Calculated properties

| compound | space group | theory | resistivity–mean free path product along the worst axis [×10⁻¹⁶ Ω m²] | degree of spin polarization of the current [%] |
|---|---|---|---|---|
| NbNiRhIr | Pmmm | DFT (r2SCAN) | 18.7 | -29 |